Computed values

Al3Cu2MgPS5 (space group P-4, #81), carriers: both by HSE06 with spin-orbit coupling where it matters, over all directions → electron effective mass 0.49 electron masses
B6NaSi (space group Cmce, #64), hydrogen interstitial (H_i) by r2SCAN+rVV10, against HSE06's band edges → defect's donor level, below the conduction-band bottom 1.01 eV, defect's acceptor level, above the valence-band top 1.90 eV, defect's deepest level, from the nearer band edge 1.01 eV, formation energy of interstitial H⁺ at the valence-band top 0.55 eV
HgMgTe2 (space group R3m, #160) by HSEsol → formation energy -0.63 eV per atom
GaMgO4Y (space group Pnma, #62) by HSE06 hybrid DFT → calculated least direct gap 5.61 eV
Al2GeSe (space group I-42d, #122) by HSE06+D3 → formation energy -0.37 eV per atom
delafossite CuNdO2, (01-12) face, against: GaAs by r2SCAN+rVV10 (remark: 4f levels left out) → semilocal ionisation energy 4.67 eV, semilocal electron affinity 2.03 eV
B6Os3W (space group P-6m2, #187) by r2SCAN meta-GGA → formation energy -0.28 eV per atom
Sc5Ta3B4C6 (space group P3m1), (10-12) surface by r2SCAN meta-GGA → surface energy 2.46 J/m²
F7TlZr (space group P21/c, #14) by DFT (PBEsol) → magnetic moment 0.00 μB per atom
GaOs2V (space group Fm-3m, #225) by r2SCAN meta-GGA → shear modulus 144 GPa, Young's modulus 371 GPa
F2Hf2O6W (space group Cmm2, #35) by r2SCAN meta-GGA → volume 13.0 Å³ per atom
As2In5PSe3 (space group Pmm2, #25) by HSEsol → calculated least direct gap 0.92 eV, calculated band gap with spin-orbit coupling 0.91 eV, density 5.32 g/cm³, energy above competing phases 13 meV/atom